DFT results

[r2SCAN on HSE06 geometries] monoclinic HfO2 (space group P21/c), F on O's site next to interstitial N, charge +1, spin 1/2, on the O site with 3 Hf at a mean 2.08 Å, about C1 symmetry, nucleus: O with 4 Hf at 2.13 to 2.27 Å, 2.77 Å from the atom with the most spin (remark: this charge is never the stable one): C_Q(¹⁷O) = -0.83 MHz, net unpaired spin inside the atomic Voronoi polyhedron = 0.030 electrons
[r2SCAN on HSE06 geometries] α-quartz SiO2 (space group P3221), Zr on Si's site next to a vacancy of O, charge -1, spin 1/2, about C1 symmetry, nucleus: O with 2 Si at 1.61 to 1.62 Å, 3.55 Å from the atom with the most spin: C_Q(¹⁷O) = -5.24 MHz, net unpaired spin inside the atomic Voronoi polyhedron = 0.026 electrons